First-principles data

InNbPt₆ [P4/mmm], tantalum on the niobium site (Ta_Nb), 1-in-4 replacement by GAM → D(E) averaged from about 0.4 eV below to about 0.4 eV above E_F 0.365 states/eV per atom
Cu11Sb3 [Pm] by DFT-LDA → D(E) averaged from about 0.4 eV below to about 0.4 eV above E_F 0.242 states/eV per atom